At the optB88-vdW//r2SCAN+rVV10 level, the reaction [C6H6N]* + Hf(OiPr)4 → OiPr* + [C6H6N]Hf(OiPr)3 (Hf(OiPr)4 = tetraisopropoxohafnium) at a full inhibitor layer of aniline (bound by aniline + OH* → C6H6N* + H2O; 4.2 per nm²), less one molecule per cell, on amorphous HfO2 with 6.7 OH per nm² (1.19 nm² cell) (remark: not checked against measurements; in the adsorbed product the ligand only bridges to the surface; one patch of a glass that a learned potential made) shows a reaction energy (from the separated reactants to the adsorbed products) of -1.10 eV.